bare In$_{0.5}$Ga$_{0.5}$As(110) surface, recoil ejection of As from the surface, kick along the outward normal to the As atom, which has 2 As-Ga and 1 As-In bonds to the surface and lies 0.18 Å below the highest atom, 1.46 nm² cell at 0 K, one trajectory after a recoil of 7.593 eV | r²SCAN molecular dynamics | backward pull on the As atom 138.56 fs into the trajectory: 0.54 eV/Å | backward pull on the As atom 174.14 fs into the trajectory: 0.28 eV/Å